DFT results

DFT-PBEsol gives LaCr6S8 (R-3) a DOS within ~0.4 eV of E$_{F}$ of 0.526 states/eV per atom.
DFT-r2SCAN gives a neutral magnesium-on-molybdenum antisite in MoMgF$_{6}$ (R$\bar{3}$) (32 atoms per supercell) (remark: doubtful: it relaxed to a cell whose proportions differ from the given one's by over 8%) a DOS within ~0.4 eV of E$_{F}$ of 0.188 states/eV per atom, a spin polarization near E$_{F}$ of 99.98 %, a total spin magnetic moment of the cell of 4 μ_B and a highest spin magnetic moment among all atomic sites of 0.829 μ_B.
HSE12s gives HfZrNb2S8 (C2/m) a DOS within ~0.4 eV of E$_{F}$ of 0.299 states/eV per atom.
DFT-PBEsol gives ScTiN (Pnma) a DOS within ~0.4 eV of E$_{F}$ of 0.778 states/eV per atom.
DFT-HSE06 predicts that SnPd$_{5}$ (C2/m) has a DOS within ~0.4 eV of E$_{F}$ of 0.441 states/eV per atom.
vdW-DF-cx predicts that Y$_{2}$SiGe$_{2}$ (C2/m) has a DOS within ~0.4 eV of E$_{F}$ of 0.342 states/eV per atom.
DFT-PBEsol gives neutral hydrogen in an interstitial position in Cd$_{6}$SSe$_{5}$ (Cmmm) (24 atoms per supercell) a DOS within ~0.4 eV of E$_{F}$ of 0.072 states/eV per atom.
DFT-r2SCAN predicts that arsenic substituting for silicon (next to 3 Ge, 2 Si and 5 W) in W$_{4}$Ge$_{3}$Si$_{5}$ (Amm2) (site fraction 1/15) has a DOS within ~0.4 eV of E$_{F}$ of 0.156 states/eV per atom.
vdW-DF3-opt2 gives VSi2 (I4/mmm) a DOS within ~0.4 eV of E$_{F}$ of 0.433 states/eV per atom.
DFT-r2SCAN predicts that manganese substituting for chromium in CrV$_{3}$ (P4/mmm) (site fraction 1/8) has a DOS within ~0.4 eV of E$_{F}$ of 1.302 states/eV per atom.
PBEsol+D3 gives tin substituting for copper in AlCuAu$_{2}$Te$_{4}$ (I$\bar{4}$2m) (site fraction 1/4) a DOS within ~0.4 eV of E$_{F}$ of 0.469 states/eV per atom.
DFT-HSE06 gives Pt$_{3}$RuZr$_{2}$Si$_{4}$ (P$\bar{4}$m2) a DOS within ~0.4 eV of E$_{F}$ of 0.264 states/eV per atom.
DFT-PBEsol gives selenium substituting for sulfur (site 1 of 2) in Nb$_{2}$S (C2/m) (site fraction 1/12) a DOS within ~0.4 eV of E$_{F}$ of 0.586 states/eV per atom.
BEEF-vdW predicts that arsenic substituting for antimony in Sn$_{2}$Ni$_{2}$Sb (P$\bar{1}$) (site fraction 1/6) has a DOS within ~0.4 eV of E$_{F}$ of 0.456 states/eV per atom.
r2SCAN+rVV10 gives a neutral manganese-on-copper antisite in MnCuSrSe$_{3}$ (P2$_{1}$/m) (24 atoms per supercell) a DOS within ~0.4 eV of E$_{F}$ of 0.408 states/eV per atom, a spin polarization near E$_{F}$ of 91.82 %, a total spin magnetic moment of the cell of 22 μ_B and a highest spin magnetic moment among all atomic sites of 4.285 μ_B.
DFT-r2SCAN predicts that hafnium substituting for lanthanum (next to 3 Pt) in Pt$_{5}$IrLa$_{8}$ (I$\bar{4}$) (6.25% Hf doping) has a DOS within ~0.4 eV of E$_{F}$ of 0.785 states/eV per atom.